Calculated properties

compound & symmetry & case & functional & result \\
\hline
trigonal BaNbP$_{2}$O$_{8}$ & P$\bar{3}$m1 & tin on the phosphorus site, 1 out of 6 & r2SCAN+SOC & DOS within ~0.4 eV of E$_{F}$ 0.006 states/eV per atom \\
tetragonal HfZr$_{4}$CN$_{4}$ & I4mm & sulfur on the nitrogen site (site 2 of 4), 1 out of 20 & r2SCAN meta-GGA & DOS within ~0.4 eV of E$_{F}$ 0.280 states/eV per atom \\
V6IrGe & Pm-3 & Zn substituting for Ge, 1 in 4 & r2SCAN meta-GGA & DOS within ~0.4 eV of E$_{F}$ 0.916 states/eV per atom \\
cubic Pt$_{7}$Ge & Fm$\bar{3}$m & neutral germanium vacancy, 32-site supercell & rMS-RPBEl & DOS within ~0.4 eV of E$_{F}$ 0.986 states/eV per atom \\
niobium (Nb) & - & - & DFT (PBEsol) & DOS within ~0.4 eV of E$_{F}$ 1.411 states/eV per atom \\
orthorhombic V$_{2}$Mo$_{2}$Ge$_{3}$Si$_{5}$ & Amm2 & titanium on the vanadium site (next to 3 Ge and 7 Si), 1 out of 6 & HSE06 hybrid DFT & DOS within ~0.4 eV of E$_{F}$ 0.272 states/eV per atom \\
Ir-Ru-Rh-Pt compound IrRuRh₃Pt₂ & Cm, monoclinic & - & r2SCAN meta-GGA & DOS within ~0.4 eV of E$_{F}$ 1.235 states/eV per atom; VRH shear modulus G 161.7 GPa; Young's modulus E in the Hill approximation 411.3 GPa; energy relative to the composition-weighted average of Ru$_{2}$Rh$_{3}$Pt$_{2}$ and Ir$_{2}$Rh$_{3}$Pt$_{2}$ in their C2/m forms -4.655 meV per atom; Hill-averaged Poisson ratio 0.272; polycrystalline longitudinal elastic wave velocity v$_{l}$ 5.575 km s⁻¹ \\
YZr2Ga9 & P4/mmm & Ti substituting for Zr, 1 in 4 & DFT (PBEsol) & DOS within ~0.4 eV of E$_{F}$ 0.399 states/eV per atom \\
rhombohedral Nb$_{2}$Fe$_{3}$Co & R$\bar{3}$m & gallium on the cobalt site, 1 out of 4 & r2SCAN meta-GGA & DOS within ~0.4 eV of E$_{F}$ 1.009 states/eV per atom; degree of spin polarisation around E$_{F}$ 20.46 %; net μ$_{spin}$ per cell 33.32 Bohr magnetons; max. atomic spin moment m$_{s}$ 2.564 Bohr magnetons \\
CoPtNi3Al3 & Amm2 & - & HSE06 hybrid DFT & DOS within ~0.4 eV of E$_{F}$ 0.359 states/eV per atom \\
monoclinic Ti$_{3}$AlC & C2/m & cobalt on the aluminum site, 1 out of 7 & HSE06 hybrid DFT & DOS within ~0.4 eV of E$_{F}$ 0.420 states/eV per atom; degree of spin polarisation around E$_{F}$ 1.74 %; net μ$_{spin}$ per cell 1.304 Bohr magnetons; max. atomic spin moment m$_{s}$ 2.078 Bohr magnetons \\
cubic NbCo$_{5}$ & F$\bar{4}$3m & - & PBEsol+SOC & DOS within ~0.4 eV of E$_{F}$ 1.450 states/eV per atom; max. atomic spin moment m$_{s}$ 1.578 Bohr magnetons; maximum on-site orbital magnetic moment (absolute value) 0.089 Bohr magnetons \\